Simulation summary

crystal	symmetry	case	method	energy change on hydrolysis to give H2S [eV per H₂O]
Ac3MgAlS7	P63	anion: S	r2SCAN	-0.75